transition-state theory on optB88-vdW//r2SCAN+rVV10 gives tricarbonyl(trimethylenemethane)ruthenium adsorbed on a full inhibitor layer of isopropanol (bound by iPrOH → C3H7O* + ½ H2; 3.8 per nm²) on pristine Ru(0001) (1.57 nm² cell, gas at 10 Pa) (remark: not checked against measurements; it binds more strongly between the inhibitors; with estimated vibrations) a log₁₀ of the equilibrium fractional surface coverage of the undissociated molecule at 250 °C, reactions excluded of -8.8.